Au$_4$ZrSc [P4/mmm] by r²SCAN -> Zr quadrupolar coupling constant C$_Q$ (absolute value) 13.8 MHz, highest nuclear quadrupole resonance frequency of zirconium 4.15 MHz